{"compound": "triclinic sodium orthosilicate", "space_group": "P-1", "system": "-1% uniaxial strain along [010]", "method": "PET-OMat-S (machine-learned potential)", "E(ε) − E(0) [meV/atom]": 0.381, "uniaxial stress (+ tensile, − compressive) [GPa]": -0.882}
{"compound": "cubic SrTiO3", "space_group": "Pm-3m", "system": "+2% uniaxial strain along [110], other dimensions held", "method": "rigid-ion Morse (force field)", "E(ε) − E(0) [meV/atom]": 4.554, "uniaxial stress (+ tensile, − compressive) [GPa]": 5.911}
{"compound": "HfSSe", "space_group": "P3m1", "system": "+3% shear strain between [1-100] and [11-20]", "method": "DFT (LDA)", "E(ε) − E(0) [meV/atom]": 3.529, "shear stress σs [GPa]": 1.716}
{"compound": "monoclinic AlIn₆As₇", "space_group": "Cm", "system": "-0.8% uniaxial strain along [100]", "method": "DFT-PBEsol", "E(ε) − E(0) [meV/atom]": 0.281, "uniaxial stress (+ tensile, − compressive) [GPa]": -0.396}
{"compound": "MoW₃S₈", "system": "2D slab, -1% uniaxial strain in its plane, at right angles to a shortest lattice vector", "method": "DFT-PBEsol", "E(ε) − E(0) [meV/atom]": 1.436, "uniaxial membrane stress (negative in compression) [N/m]": -1.485}
{"compound": "tetragonal zinc oxide", "space_group": "P4/mmm", "system": "-3% biaxial strain in the (001) plane, other dimensions held", "method": "DFT (LDA)", "E(ε) − E(0) [meV/atom]": 50.07, "mean in-plane stress σ∥ (positive = tensile) [GPa]": -21.74}
{"compound": "hexagonal MoWS₄", "space_group": "P-6m2", "system": "-1% biaxial strain in the (0001) plane", "method": "PET-OMat-S+D3(BJ) (machine-learned potential)", "E(ε) − E(0) [meV/atom]": 3.014, "mean in-plane stress σ∥ (positive = tensile) [GPa]": -2.811}
{"compound": "LaErPAs", "space_group": "R3m", "system": "+1.5% uniaxial strain along [0001]", "method": "SevenNet-0 (machine-learned potential)", "E(ε) − E(0) [meV/atom]": 1.310, "uniaxial stress (+ tensile, − compressive) [GPa]": 1.083}
{"compound": "BeLa3PS4", "space_group": "P-43m", "system": "+1% biaxial strain in the (001) plane", "method": "PET-OMAD-S (machine-learned potential)", "E(ε) − E(0) [meV/atom]": 1.441, "mean in-plane stress σ∥ (positive = tensile) [GPa]": 0.934}
{"compound": "monoclinic Cd₂PbS₃", "space_group": "Cc", "system": "-1.2% uniaxial strain along [010]", "method": "DFT-PBEsol", "E(ε) − E(0) [meV/atom]": 0.065, "uniaxial stress (+ tensile, − compressive) [GPa]": -0.076}
{"compound": "tetragonal Hf₂Ge", "space_group": "I4/mcm", "system": "+2% biaxial strain in the (001) plane", "method": "optB88-vdW", "remark": "doubtful", "E(ε) − E(0) [meV/atom]": 12.61}
{"compound": "La3YO6", "space_group": "Cm", "system": "-1% biaxial strain in the (001) plane", "method": "PET-OMat-S (machine-learned potential)", "E(ε) − E(0) [meV/atom]": 2.259, "mean in-plane stress σ∥ (positive = tensile) [GPa]": -2.295}
{"compound": "hexagonal Pt₆GeSi₂", "space_group": "P-6", "system": "+2% uniaxial strain along [0001], other dimensions held", "method": "PET-OMat-S (machine-learned potential)", "E(ε) − E(0) [meV/atom]": 3.994, "uniaxial stress (+ tensile, − compressive) [GPa]": 4.030}
{"compound": "rutile (titanium dioxide)", "system": "-1% uniaxial strain along [001]", "method": "GFN1-xTB (tight binding)", "E(ε) − E(0) [meV/atom]": 0.755, "uniaxial stress (+ tensile, − compressive) [GPa]": -2.636}
{"compound": "trigonal ZnMgO₂", "space_group": "P3m1", "system": "+3% biaxial strain in the (0001) plane, other dimensions held", "method": "rigid-ion Morse (force field)", "E(ε) − E(0) [meV/atom]": 19.41, "mean in-plane stress σ∥ (positive = tensile) [GPa]": 8.135}
{"compound": "monoclinic TiHfSiGe", "space_group": "Pm", "system": "-2% biaxial strain in the (001) plane", "method": "DFT-PBEsol", "remark": "doubtful", "E(ε) − E(0) [meV/atom]": 10.47}